Simulation summary

compound; symmetry; theory; result
SrCa2S3; P-3m1; r²SCAN; "principal component of the electric field gradient at the strontium site -1.49 ×10²¹ V/m²; asymmetry parameter of the electric field gradient at Sr 0.00; size of the Sr NMR quadrupolar coupling C_Q 11.0 MHz; highest Sr NQR frequency 1.83 MHz; principal component of the electric field gradient at the calcium site 0.26 ×10²¹ V/m²; asymmetry parameter of the electric field gradient at Ca 0.00"
Pt2Zn2Ga; P-3m1; r²SCAN; "principal component of the electric field gradient at the zinc site -4.60 ×10²¹ V/m²; asymmetry parameter of the electric field gradient at Zn 0.00; size of the Zn NMR quadrupolar coupling C_Q 13.6 MHz; highest Zn NQR frequency 4.07 MHz; principal component of the electric field gradient at the gallium site 10.8 ×10²¹ V/m²; asymmetry parameter of the electric field gradient at Ga 0.00"